TiCl4* on Al-terminated Al3Ti(110) precovered by CH3CH(CH2)CH3* at 3.6 nm⁻² (A = 1.4 nm²) was studied in rev-vdW-DF2, where its longest Ti-Cl bond length in the adsorbate equals 2.22 Å.